formula  symmetry  system  functional  remark  total spin moment per cell [μ_B]  largest on-site spin moment [μ_B]
cobalt antimony sulfide (CoSbS)  P2_13  neutral S-on-Co antisite, 24-site supercell  LDA  doubtful: the moment doesn't fit the electron count, so bands are partly filled on this k-mesh  0.740  0.108
gallium phosphide (GaP)  R-3m  neutral Ga-on-P antisite, 28-site supercell  GGA-PBE  doubtful  0.145  0.019